Q: What does detailed balance with unit sticking on RPBE//rev-vdW-DF2 give for HBr adsorbed on Si-terminated HfSi(210) (axes b < c < a) (remark: the same calculation in rev-vdW-DF2 missed its lab check on binding energies)?
A: The log10(k_d/s⁻¹) for desorption at 200 °C is 13.3, the log10(k_d/s⁻¹) for desorption at 300 °C is 13.5 and the log10(k_d/s⁻¹) for desorption at 400 °C is 13.6.

Task: estimate the detailed balance with unit sticking on rev-vdW-DF2 result for SiH3Br* on tetragonal MoSi2(110) (Mo/Si termination) (remark: this method missed its lab check on binding energies).
Answer: log10(k_d/s⁻¹) for desorption at 200 °C -2.2, log10(k_d/s⁻¹) for desorption at 300 °C 1.0 and log10(k_d/s⁻¹) for desorption at 400 °C 3.3

Task: estimate the detailed balance with unit sticking on optB88-vdW//rev-vdW-DF2 result for Al(CH3CH(CH2)CH3)2Br adsorbed on Al-terminated D0₂₃-ZrAl3(110) (remark: the same calculation in rev-vdW-DF2 missed its lab check on binding energies; some starts fell apart, so it may be short-lived).
Answer: log10(k_d/s⁻¹) for desorption at 200 °C 0.8, log10(k_d/s⁻¹) for desorption at 300 °C 4.0 and log10(k_d/s⁻¹) for desorption at 400 °C 6.1

Q: What does detailed balance with unit sticking on rev-vdW-DF2 give for Rh(100) with adsorbed CF3CHO (remark: this method missed its lab check on binding energies)?
A: The log10(k_d/s⁻¹) for desorption at 200 °C is 2.3, the log10(k_d/s⁻¹) for desorption at 300 °C is 5.1 and the log10(k_d/s⁻¹) for desorption at 400 °C is 7.0.

Q: What does detailed balance with unit sticking on optB88-vdW//rev-vdW-DF2 give for AlI adspecies on the Al termination of NiAl(100) (remark: the same calculation in rev-vdW-DF2 missed its lab check on binding energies)?
A: The log10(k_d/s⁻¹) for desorption at 200 °C is -12.2, the log10(k_d/s⁻¹) for desorption at 300 °C is -7.3 and the log10(k_d/s⁻¹) for desorption at 400 °C is -3.8.

Q: What does detailed balance with unit sticking on r2SCAN+rVV10//rev-vdW-DF2 give for CH3C(CH2)CH3 adsorbed on Al/Cu-terminated θ-CuAl2(101) (remark: the same calculation in rev-vdW-DF2 missed its lab check on binding energies)?
A: The log10(k_d/s⁻¹) for desorption at 200 °C is 10.2, the log10(k_d/s⁻¹) for desorption at 300 °C is 11.1 and the log10(k_d/s⁻¹) for desorption at 400 °C is 11.6.

Task: estimate the detailed balance with unit sticking on r2SCAN+rVV10//rev-vdW-DF2 result for Mo(CH2CHCH2)Cp(CO)2 adsorbed on Mo(111) (remark: the same calculation in rev-vdW-DF2 missed its lab check on binding energies; some starts fell apart, so it may be short-lived).
Answer: log10(k_d/s⁻¹) for desorption at 200 °C -39.2, log10(k_d/s⁻¹) for desorption at 300 °C -28.7 and log10(k_d/s⁻¹) for desorption at 400 °C -21.4

Task: estimate the detailed balance with unit sticking on rev-vdW-DF2 result for CH3OH adsorbed on Ir(100) (remark: this method missed its lab check on binding energies).
Answer: log10(k_d/s⁻¹) for desorption at 200 °C 8.8, log10(k_d/s⁻¹) for desorption at 300 °C 10.0 and log10(k_d/s⁻¹) for desorption at 400 °C 10.8

Q: What does detailed balance with unit sticking on r2SCAN+rVV10//rev-vdW-DF2 give for AlCl2I adsorbed on Al/Cu-terminated η2-CuAl(001) (axes b < c < a) (remark: the same calculation in rev-vdW-DF2 missed its lab check on binding energies)?
A: The log10(k_d/s⁻¹) for desorption at 200 °C is -7.5, the log10(k_d/s⁻¹) for desorption at 300 °C is -3.2 and the log10(k_d/s⁻¹) for desorption at 400 °C is -0.2.

Q: What does detailed balance with unit sticking on rev-vdW-DF2 give for MoBr3 adspecies on the Si termination of Mo5Si3(110) (remark: this method missed its lab check on binding energies)?
A: The log10(k_d/s⁻¹) for desorption at 200 °C is -36.5, the log10(k_d/s⁻¹) for desorption at 300 °C is -26.9 and the log10(k_d/s⁻¹) for desorption at 400 °C is -20.1.

Task: estimate the detailed balance with unit sticking on optB88-vdW//rev-vdW-DF2 result for HMe-amd adsorbed on Al-terminated Ni2Al3(10-11) (HMe-amd: N,N'-dimethylacetamidine) (remark: the same calculation in rev-vdW-DF2 missed its lab check on binding energies).
Answer: log10(k_d/s⁻¹) for desorption at 200 °C -7.8, log10(k_d/s⁻¹) for desorption at 300 °C -3.0 and log10(k_d/s⁻¹) for desorption at 400 °C 0.4

Q: What does detailed balance with unit sticking on r2SCAN+rVV10//rev-vdW-DF2 give for the CH2CH2CH2CH2CHCH ring adsorbed on Si/Ti-terminated Ti5Si3(0001) (remark: the same calculation in rev-vdW-DF2 missed its lab check on binding energies; run without spin, with rev-vdW-DF2's change with spin added; the program warned about an electronic state)?
A: The log10(k_d/s⁻¹) for desorption at 200 °C is -2.7, the log10(k_d/s⁻¹) for desorption at 300 °C is 0.9 and the log10(k_d/s⁻¹) for desorption at 400 °C is 3.5.